Calculated properties

At the PBEsol level, interfacial Al in the Ir(111)/Si3N4(0001) coincidence interface (beta polymorph of Si3N4) (one solute atom per 1.60 nm², matched at 25:3 surface cells, rotated by 30°, Si3N4 strained by 3.2% and 3.2%) (remark: the same calculation in r2SCAN missed its lab check; an idealized interface, with no sites tried inside the Si3N4; includes a transfer of charge that parted faces wouldn't have) shows a ΔW_sep per solute atom (Rice-Wang), solute on the Si3N4 fracture surface, negative for embrittlement of 2.22 eV.

According to r²SCAN-D4/SMD//B3LYP-D4 with no outer waters, the aqueous conversion of [Ga(C6H4O2)(OH)(H2O)3] (octahedral, singlet, ligand bound by 2 phenolic O) to [Ga(C6H5O2)(OH)2(H2O)] (tetrahedral, singlet, ligand bound by 1 phenolic O, protonated at phenolic O) (balanced by liquid water; ligand, in any protonation state: catecholate) (remark: not checked against measurements) has a standard Gibbs energy change (ΔG°, 25 °C) of 27.4 kJ/mol.

According to r²SCAN, Sc_{Si} in β-Si3N4 (in its lowest form at each charge) (remark: the supercell may bias an open shell's anisotropy; not checked against measurements) has a rate of change of formation energy with (001) in-plane biaxial tensile strain at charge 0 of -305 meV/%, a strain derivative of the defect formation energy for uniaxial stress along [100] (tensile strain positive), charge state 0, minimum over defect orientations of -148 meV/% and a dE_f/dε for uniaxial stress ∥ [100] (ε > 0 in tension, q = 0, max. over orientations) of -45 meV/%.

At the r²SCAN+rVV10 level, MeSH adsorbed on hydroxylated monoclinic HfO2(-111), with 2.3 terminal OH and 2.3 bridging OH per nm² (coverage 0.76 per nm², intact) shows a substrate deformation energy E_def,sub of 0.17 eV, a ΔE_def of the adsorbate of 0.02 eV, an interaction energy of the strained adsorbate and surface in the distortion/interaction analysis of -1.24 eV, a ΔEc,nl on adsorption (nonlocal dispersion term) of -0.28 eV, a change in zero-point energy upon adsorption of 0.05 eV and a highest harmonic wavenumber of the adsorbate of 3165 cm^-1.

At the RPBE//r²SCAN+rVV10 level, the reaction HfCpCl3 → HfCl3* + C5H5* (HfCpCl3 = trichloro(cyclopentadienyl)hafnium) on clean C54-TiSi2(001) surface (1.57 nm² cell) (remark: not checked against measurements; other bonds change too; the slab has a lower form) shows an adsorbed-product state energy with respect to the isolated reactants of -0.90 eV.

At the HISS level, nitrogen incorporated in place of oxygen in an amorphous oxide of In, Ga and Zn in the atomic ratio 1:1:2 (at an O site originally bonded to Ga at 1.83 Å, Zn at 1.95 Å, Zn at 1.97 Å, Zn at 2.05 Å, Fermi level at the conduction band minimum, against ½N2 and ½O2) (remark: a learned potential made the glass; not checked against measurements, and a related check on crystals missed; a single hole may be bound too weakly; one site in one model) shows a formation energy at charge 0 of 5.18 eV.

At the RPBE ΔSCF on r²SCAN+rVV10 geometries level, a surface Si atom (bonded to 3 Co and 3 Si, and to F of the adsorbate; level with the adsorbate-free surface's top heavy atom; one of 3 alike) beside reacted WF6 (split into F5W (on Co and Si) and F (on Si)) on clean Si-Co-Si trilayer-terminated CoSi2(111) (coverage 0.91 per nm²) (remark: its lab check passed, but had no case like this; other products may be lower) shows a BE(Si 2p3/2) relative to the Fermi edge with single-line experimental calibration of 100.06 eV and a Si 2p3/2 binding energy shift relative to the substrate peak of 0.57 eV.

According to HSE06, the H_{i}–C_{O} pair in α-Al2O3 (charge 0, spin 1/2, about C1 symmetry, nucleus: Al with 5 O at 1.83 to 2.04 Å and 1 C at 2.08 Å, 2.08 Å from the atom with the most spin) has a quadrupole coupling constant CQ(²⁷Al) of -4.65 MHz, a η of 0.57, a ∫(ρ↑ − ρ↓) dV over the atom's Voronoi cell of 0.054 electrons, a PAW-sphere s spin population of the atom of 0.009 electrons, a PAW-sphere p spin population of the atom of 0.020 electrons and a d-projected spin magnetization within the atom's PAW sphere of 0.012 electrons.

At the PBEsol level, orthorhombic Al6Re (Cmcm) (remark: not checked against measurements) shows a total Fermi surface area, summed over both spins of 10.6 Å⁻², an average carrier speed at the Fermi level of 5.68 ×10⁵ m/s and a N(EF) of 0.212 states/(eV atom).

At the LDA level, w-Al0.67Sc0.33N:B with B at 8.33% of cation sites ((0001) film at -1% biaxial strain, one quasi-random Al28Sc16B4N48 cell, single domain) (remark: not checked against measurements) shows a piezoelectric tensor element e33 of 1.91 C m⁻², a piezoelectric tensor element e31 of -0.98 C m⁻², a piezoelectric tensor element e15 of -0.33 C m⁻² and an e31,f piezoelectric coefficient of a substrate-clamped film of -2.28 C m⁻².

At the r²SCAN+rVV10 level, the etch step *WOF + *F → WOF2(g) (the W is an adatom, and takes F from the terrace) on W(110) whose terrace holds 0.9 F atoms per nm² (1.13 nm² cell) (remark: a structure isn't fully relaxed; its electronic state is in doubt; the open-shell product is less sure) shows a zero-point vibrational energy correction to the reaction energy, final state the separated products of -0.03 eV.

At the RPBE level, the asymmetric 48.2° grain boundary (5 -7 1)/(-1 -1 1) (Σ15) in fcc Al (remark: not checked against measurements; sensitive to the k-points) shows a specific grain boundary energy of 0.45 J m-2.

According to r²SCAN-D4//PBE0-D3(BJ), the gas-phase reaction OsO4 → OsO3 + O (remark: not checked against measurements) has a reaction enthalpy for bond cleavage at 298 K of 490.0 kJ/mol.

At the CCSD(T)//ωB97X-D3(BJ) level, VOCl3 + AlH3 → VH(O)Cl2 + AlH2Cl (gas-phase ligand exchange) (remark: not checked against measurements) shows a ΔrH(298 K) of -33.0 kJ/mol.

At the scalar-relativistic LDA level, a free pair of neutral chlorine and gallium atoms (lowest electronic state found, relative to the separate atoms) (remark: not checked against measurements) shows a V(r = 1.1 Å) of 48.26 eV, a V(r = 1.2 Å) of 29.86 eV, a V(r = 1.3 Å) of 17.37 eV, a V(r = 1.4 Å) of 8.984 eV, a V(r = 1.5 Å) of 3.434 eV and a V(r = 1.6 Å) of -0.182 eV.

According to harmonic transition-state theory on rev-vdW-DF2, the reaction Ru(C6H6)(chd)* + O* → Ru(cyclo[CH2CHCHCHCHCH])(C6H6)* + OH* on Ru(0001) precovered with 5.0 O per nm² (1.59 nm² cell, chd: 1,3-cyclohexadiene) (remark: this method missed its lab check on clean surfaces' barriers; may be too fast, as any rise to the separated fragments isn't counted) has a log10 of the site-normalized forward rate constant in s⁻¹ at unit coverages, 200 °C of -4.1, a log10 of the site-normalized forward rate constant in s⁻¹ at unit coverages, 300 °C of -1.0 and a log10 of the site-normalized forward rate constant in s⁻¹ at unit coverages, 400 °C of 1.1.

According to RPBE + dilute-defect thermodynamics, Al vacancy in Al3Y (P63/mmc) (remark: not checked against measurements) has a low-T effective defect formation energy, E_f^eff, for the on-stoichiometry crystal of 1.46 eV.

At the transition-state theory with Eckart tunneling on ωB97M-V//ωB97X-D3(BJ) level, the gas-phase reaction Si(CH3)3(OCH3) + Si(NH2)(OSiH3)3 → Si(CH3)3(NHSi(OSiH3)3) + CH3OH (second reactant: a molecular model of an amino group on oxide; surface modeled: silicon oxynitride) (remark: not checked against measurements) shows a log10 of the high-pressure-limit rate constant (cm³ molecule⁻¹ s⁻¹) at 100 °C of -37.8, a log10 of the high-pressure-limit rate constant (cm³ molecule⁻¹ s⁻¹) at 200 °C of -33.8, a log10 of the high-pressure-limit rate constant (cm³ molecule⁻¹ s⁻¹) at 300 °C of -31.1 and a log10 of the high-pressure-limit rate constant (cm³ molecule⁻¹ s⁻¹) at 400 °C of -29.2.

According to r²SCAN with HSE06 band edges, Au_{i} in diamond cubic Si (Fd-3m) (in the growth that favours it most, with chemical potentials relative to the elements of -0.02 eV for Au) (remark: a lower state may be missing; not checked against measurements) has a formation energy E_f of the defect with charge +1 for a Fermi level at the top of the valence band of 2.10 eV, a formation energy E_f of the defect with charge 0 for a Fermi level at the top of the valence band of 3.21 eV, a formation energy E_f of the defect with charge -1 for a Fermi level at the top of the valence band of 4.44 eV and an E_form (EF at midgap) of 2.67 eV.

According to B2GP-PLYP-D3(BJ)//ωB97X-D3(BJ), the gas-phase electron-impact ion-pair formation MoCl5(SH) + e⁻ → MoCl4(SH)⁺ (weakly bound complex) + Cl⁻ + e⁻ (remark: not checked against measurements) has an Eth (thermochemical, 0 K) of 5.64 eV.

According to r²SCAN, tetragonal TiAl (P4/mmm) (L10 structure, in tension along [001], other stresses relaxed) has an effective elastic modulus of the slowest sound wave at tensile strain ε = 12.5% of 6.5 GPa and an effective elastic modulus of the slowest sound wave at tensile strain ε = 17.5% of 2.7 GPa.

According to r²SCAN+rVV10//rev-vdW-DF2, the dissociation of adsorbed Mo(CO)6 into adsorbed Mo(CO)5 and CO on the Si-terminated (112) surface of tetragonal MoSi2 (remark: this method puts whole depositions too far uphill) has a surface reaction energy ΔE, each adsorbate in its own cell of -0.49 eV.

At the r²SCAN level, W_{Si} in orthorhombic ZrSi2 (Cmcm) (the 4c Si site whose nearest neighbor is Si at 2.60 Å) (remark: not checked against measurements) shows a relative formation energy of W (most stable site = 0) under extreme Zr-rich conditions, at which a native defect forms at no energy cost of 0.72 eV, a relative formation energy of W (most stable site = 0) under extreme Si-rich conditions, at which a native defect forms at no energy cost of 4.53 eV and a formation energy relative to the most stable W site, at the midpoint of the chemical potential range of 2.18 eV.

At the HSE06 level, Cr_{Al} in alpha-AlF3 (R-3c) (remark: this method missed its lab check on levels) shows an emission FWHM at 300 K for hole capture in charge state -1 of 0.96 eV.

According to r²SCAN+rVV10 on rescaled rev-vdW-DF2 geometries, a substitutional silver impurity on a host site 4.5 Å below the stepped (211) face of rhodium (remark: the same calculation in rev-vdW-DF2 missed its lab check on pure metals; the slab may have a lower magnetic state) has a substitution energy of Ag for Rh relative to bulk Ag and bulk Rh of 1.18 eV.

According to LAK on r²SCAN geometries, an O atom (bonded to 2 Ga; 3.48 Å from the defect) at interstitial H (charge -1; as H on metal; nearest metals Zn at 1.6 Å, Zn at 1.7 Å, In at 3.2 Å, In at 3.4 Å and Zn at 3.4 Å) in reduced-density amorphous InGaZnO4 (ρ = 5.53 g cm⁻³) (remark: such values missed their lab check; a learned potential made the glass; usually not the lowest form at this charge) has a ¹⁷O NMR quadrupolar coupling parameter C_Q of 4.54 MHz.

According to r²SCAN+rVV10, zb-Al0.67Sc0.33N:Ti with Ti on 12.5% of cation sites and compensating cation vacancies on 4.17% (stress-free, one quasi-random Al24Sc16Ti6N48 cell) has a cell volume divided by the number of cation sites of 23.92 Å³.

At the PBEsol level, molybdenum as a solute on the (100) face of cubic Cu (Fm-3m) (unreconstructed, with the step along [011], on the vicinal (9 -1 1) surface with terraces 11.4 Å wide, one Mo per 7.6 Å of step, with Mo in place of a step-edge Cu atom) shows a μ(Mo) of 2.2 Bohr magnetons.

According to scalar-relativistic ωB97M-V, an isolated pair of neutral Na and Al atoms (lowest electronic state found, relative to the separate atoms) (remark: not checked against measurements) has a V(r = 2.4 Å) of -0.007 eV and a V(r = 2.6 Å) of -0.459 eV.

At the r²SCAN+rVV10//rev-vdW-DF2 level, the reaction AlCpI* → Al(Cp)* + I* on Al/Sc-terminated Al3Sc(111) (remark: the same calculation in rev-vdW-DF2 missed its lab check) shows an intrinsic activation energy of the surface step, from the adsorbed reactant of 0.06 eV.

According to harmonic transition-state theory on optB88-vdW//rev-vdW-DF2, Ti(NH2)Cl4(ads) → Ti(NH)Cl4(ads) + H(ads) on TiN(100) with mixed N/Ti termination (remark: the same calculation in rev-vdW-DF2 missed its lab check on barriers) has a log10 of the forward rate coefficient in s⁻¹ at 200 °C of -0.3, a log10 of the forward rate coefficient in s⁻¹ at 300 °C of 2.0, a log10 of the forward rate coefficient in s⁻¹ at 400 °C of 3.6 and a log10 of the reverse rate constant in s⁻¹ at 300 °C, per site at unit coverages of 7.0.

At the LAK on r²SCAN geometries level, GaN (P63mc) with Si on 6.25% of the N sites (2.7×10²¹ cm⁻³) (periodic array of neutral dopants, at the undoped r2SCAN lattice, no spin-orbit coupling) (remark: not checked against measurements; the valence band edge is ill-defined) shows a calculated mean energy of the majority-spin Si p level in the gap (above the valence band edge) of 1.25 eV, a calculated bottom of the majority-spin Si p level in the gap (above the valence band edge) of 0.94 eV, a calculated top of the majority-spin Si p level in the gap (above the valence band edge) of 1.74 eV, a degree of filling of the majority-spin silicon p level in the forbidden gap of 80 % and a share on Si of the majority-spin Si p level in the gap of 26 %.